Simulation summary

PET-OMat-S (machine-learned potential) predicts that VMoP2 (P3m1) (remark: without LO-TO splitting) has a highest zone-center phonon frequency of 450 cm-1.